Calculated properties

low-density amorphous InGaZnO₄ (5.24 g/cm³) with one O atom replaced by N (O site with Ga–O = 1.82 Å, Zn–O = 1.90 Å and In–O = 2.11 Å before defect formation) was studied in HSE06 (remark: a learned potential made the glass; not checked against measurements, and a related check on crystals missed; a single hole may be bound too weakly; one site in one model; includes a lasting rearrangement of the glass), where its transition level below conduction band (0/-1) equals 0.89 eV and its transition level above valence band (0/-1) equals 1.78 eV.
Within DD-PBE0, vacant O site in amorphous In–Zn oxide (In:Zn = 1:1) (S6 (162-atom structural model)) (remark: a learned potential made the glass; not checked against measurements) is found to have a transition level below conduction band (+2/0, between each charge's most stable site) of 0.07 eV.
N_O in amorphous In-Ga-Zn-O (In:Ga:Zn = 1:4:1) (at an O position whose bonds measured 1.87 and 2.10 Å to Ga and 2.18 Å to In before the defect was introduced) was studied in HSE06 (relaxed in HSE06) (remark: a learned potential made the glass; not checked against measurements, and a related check on crystals missed; one site in one model), where its transition level below conduction band (+1/0) equals 1.56 eV, its transition level below conduction band (0/-1) equals 0.38 eV, its transition level above valence band (+1/-1) equals 1.93 eV, its transition level above valence band (+1/0) equals 1.34 eV and its transition level above valence band (0/-1) equals 2.52 eV.
nitrogen substituting for oxygen in amorphous indium zinc oxide with In:Zn = 1:3 (O site originally coordinated by four Zn atoms at 1.92, 1.96, 1.99 and 2.02 Å) was studied in HISS (remark: a learned potential made the glass; not checked against measurements, and a related check on crystals missed; a single hole may be bound too weakly; one site in one model), where its transition level below conduction band (+1/0) equals 0.59 eV, its transition level below conduction band (0/-1) equals 0.55 eV, its transition level above valence band (+1/0) equals 2.37 eV and its transition level above valence band (0/-1) equals 2.41 eV.
interstitial molecular O₂ in amorphous indium zinc oxide (In:Zn = 1:2) (at a site beside a void where it rests at charge 0 as a triplet O2 molecule, with O bonded to no metal, and O bonded to Zn at 2.34 Å, Zn at 2.44 Å) was studied in DD-PBE0 (remark: a learned potential made the glass; not checked against measurements, and a related check on crystals missed; one site in one model), where its transition level below conduction band (-1/-2) equals 0.55 eV.
Within r²SCAN, interstitial O in amorphous In-Zn oxide (In:Zn = 5:1) (at a site where it rests at charge 0 as a peroxide ion, with O bonded to In at 2.19 Å, In at 2.20 Å, In at 2.64 Å, and O bonded to In at 2.13 Å, In at 2.29 Å) (remark: a learned potential made the glass; not checked against measurements, and a related check on crystals missed; a single hole may be bound too weakly; one site in one model; includes a lasting rearrangement of the glass) is found to have a transition level below conduction band (0/-1) of -0.01 eV and a transition level above valence band (0/-1) of 0.95 eV.
Within DD-PBE0, O interstitial in 1:1:2 (In:Ga:Zn) amorphous In-Ga-Zn oxide (at a site where it rests at charge 0 as a peroxide ion, with O bonded to Ga at 2.14 Å, Zn at 2.16 Å, In at 2.22 Å, and O bonded to Ga at 1.91 Å, Zn at 2.10 Å, Zn at 2.11 Å) (remark: a learned potential made the glass; not checked against measurements, and a related check on crystals missed; one site in one model) is found to have a transition level below conduction band (0/-2) of 1.30 eV and a transition level above valence band (0/-2) of 2.09 eV.